| Crystal | Space group | System | Method | Remark | Defect formation energy relative to the lowest-energy Co site at the Ni-rich limit where a native defect becomes spontaneous [eV] | Defect formation energy relative to the lowest-energy Co site at the Si-rich limit where a native defect becomes spontaneous [eV] | ΔE_f relative to the most stable Co site (midpoint chemical potentials) [eV] |
|---|---|---|---|---|---|---|---|
| NiSi2 | Fm-3m | added Co atom, having taken the site of one Ni, which it pushed off | PBEsol | not checked against measurements; a lower pair with a displaced host atom isn't counted; the real crystal may never be dilute in its defects | 1.59 | 3.01 | 2.30 |